Computed values

We ran DFT (PBE) on PbTi2SiO8 (space group P3m1) and found that its average electron effective mass is 0.76 m_0.
We ran DFT (r2SCAN) on Hf2SnSe6 (space group Immm) (at 4 GPa) and found that its density of electronic states g(E) within roughly 0.2 eV on either side of the Fermi level is 0.380 states/eV per atom.
We ran DFT (r2SCAN) on HgPbO3 (space group R32) (on the lattice of HgGeO3) (remark: doubtful) and found that its density of electronic states g(E) within roughly 0.2 eV on either side of the Fermi level is 0.066 states/eV per atom.
We ran PET-OMat-S (machine-learned potential) on TiCrCSi (space group R3m) (remark: without LO-TO splitting) and found that its highest optical phonon frequency at Γ is 680 1/cm.